crystal & system & method & remark & log10 of the ratio of the uptake rate on Ru(0001) to that on InGaZnO$_4$ at 150 °C \\
\hline
clean Ru(0001) surface versus an a-InGaZnO$_4$ surface with 6.9 OH groups per nm² & initial uptake of tricarbonyl(trimethylenemethane)ruthenium with no inhibitor, P$_{prec}$ = 10 Pa & transition-state theory on r²SCAN+rVV10 (no better than guessing on published processes) & this method missed its lab check on sticking probabilities; first steps on ideal surfaces, not a film's selectivity; one patch of a glass that a learned potential made; the slab has a lower form; this approach missed its lab check on selectivity; uptake on InGaZnO4 may be too low; uptake on Ru(0001) may be too high & 9.9 \\